Task: estimate the B3LYP-D4/C-PCM with 12 explicit outer waters result for the uncharged aqueous species [WO(C2O4)(OH)2(H2O)] (octahedral, singlet, ligand bound by 2 carboxyl O; ligand, in any protonation state: oxalate) (remark: a species often fell apart among outer waters).
Answer: avg. d(W–O_carboxyl) 2.085 Å, d_avg(W=O) 1.728 Å, mean W–O(hydroxo) distance 1.837 Å, average W–Ow bond distance 2.241 Å, no. of H-bonds donated to outer H₂O 4 and number of H-bonds accepted from outer-shell waters 4